{"formula": "(11-20)-oriented CNb2 surface", "sg": "P-3m1", "case": "film 7.8 angstroms in thickness", "xc": "PBE", "DOS near EF (about ±0.2 eV) [states/eV per atom]": 0.629}
{"formula": "HfS2", "case": "neutral vacant hafnium site in a sheet, Hf-rich environment, 36 atoms per supercell", "xc": "PBE", "remark": "doubtful: it includes the strain energy of another functional's geometry", "formation enthalpy [eV]": 6.51}
{"formula": "Sb2Te3", "sg": "R-3m", "case": "ultrathin sheet, 1 monolayer", "xc": "optB88-vdW", "cleavage energy Ecl [J m-2]": 0.40}
{"formula": "GeSn2S3Se3", "sg": "Cm", "case": "sheet, 2 layers", "xc": "PBE0@PBE", "calculated bandgap energy [eV]": 1.75}